First-principles data

We ran r2SCANh on YCuO3 (space group Pbcm) and found that its k at 589 nm is 0.000.
When Cr5Ga2C3 (space group R-3m) is calculated with r²SCAN (remark: doubtful: it includes the strain energy of another functional's geometry), the ΔEf is 0.0 eV per atom.
We ran r²SCAN on Ba2HfSe4 (space group I4/mmm) and found that its volume per atom is 31 Å^3/atom.
We ran DFT-LDA on In2AlN3 (space group Cm) and found that its calculated minimum vertical band gap is 0.639 eV.
When HfTaSeTe3 (space group Pm) (-2% biaxial strain parallel to (001)) is calculated with rVV10, the N(E) within ~0.2 eV of EF is 0.486 states/eV per atom, the E_strain is 7.321 meV atom⁻¹ and the average in-plane stress (tensile positive) is -2.135 GPa.
We ran HSE on CuSnPAs (space group I2_12_12_1) (remark: doubtful: it includes the strain energy of another functional's geometry) and found that its ΔEf is 0.0 eV per atom.
We ran GGA-PBEsol on Ba2Pt2Pd2P3 (space group I-4m2) (on the lattice of Ca2Pt2Pd2P3) and found that its calculated bandgap is 0.0 eV.
When Co2Ag3 (space group R-3m) is calculated with SevenNet-l3i5 (machine-learned potential), the K0 is 145 GPa.
When Pt7In3 (space group C2/m) (-1.6% strain applied along the [010] axis) is calculated with SevenNet-0 (machine-learned potential), the E_strain is 0.760 meV atom⁻¹ and the uniaxial stress σ (positive in tension) is -0.882 GPa.
When antiperovskite tetracobalt nitride (+0.75% biaxial strain parallel to (001)) is calculated with AM05, the volume per atom is 10 Å^3/atom.
We ran rVV10 on C5Cl3MnO5Sn (space group P21/c) (+2% biaxial strain in the (001) plane, other dimensions held) and found that its E_strain is 1.102 meV atom⁻¹ and its average in-plane stress (tensile positive) is 0.420 GPa.
We ran vdW-DF2 on CuYS2 (space group P-4m2) and found that its ΔEf is -1.5 eV per atom.
We ran GAM on Mn3Fe7Ni2Pd2 (space group P4mm) (remark: doubtful: the result may owe much to the strain of another method's geometry) and found that its net spin moment is 2.2 Bohr magnetons per atom.
We ran PET-OMat-S (machine-learned potential) on Ba3NbFe2S9 (space group P-3m1) and found that its volume per atom is 22 Å^3/atom.
When PdCo2PtIn2 (space group P3m1) is calculated with HLE17 (remark: doubtful: the cells may differ in a second way, such as a distortion that only some of them made, so their differences needn't come from the stated change), the N(E) within ~0.2 eV of EF is 0.554 states/eV per atom, the spin polarization P close to the Fermi level is -39.98 % and the highest spin magnetic moment among all atomic sites is 1.789 Bohr magnetons.
We ran AM05 on Ti2VSi3 (space group Amm2) (under biaxial strain of +1% in the (010) plane, other dimensions fixed) and found that its calculated bandgap is 0.0 eV.